Calculated properties

crystal  symmetry  functional  valence band effective density of states Nv at 300 K [per cm³]  valence-band separation Ev1 − Ev2 within the VBM spin channel [eV]  separation of the valence-band edges of the two spin channels [eV]
FeVF₆  R-3  r2SCAN+U  1.5e+21  0.00  2.65
GaCrV3Se8  R3m  r²SCAN  2.3e+20  0.00  0.34